Computed values

Bi2Mg2Ba [P-3m1], H(i), in the growth that favours it most by r²SCAN+rVV10 with HSE06 band edges -> formation energy with Fermi level in mid gap 1.13 eV
diamond cubic Si, Al(Si)–Se(Si) by HSE06 hybrid DFT -> binding energy (positive if they attract) (Al_Si(-1) + Se_Si(+2) → Al_Si–Se_Si(+1)) 1.50 eV, binding energy (positive if they attract) (Al_Si(-1) + Se_Si(+1) → Al_Si–Se_Si(0)) 1.11 eV